Compound & Space group & System & Method & Result \\
\hline
Ag2ZnSiTe4 & I-4 & - & r2SCAN meta-GGA & lattice constant a 6.334 Å; lattice constant c 11.92 Å \\
V5Se4 & I4/m & Pt on the vanadium site (12-fold site), substituted fraction x = 1/15 & DFT (PBEsol) & lattice constant a 9.295 Å; lattice constant c 3.220 Å; mean distance from the doped site to its 12 nearest neighbours 2.715 Å; change in volume per atom 0.833 % \\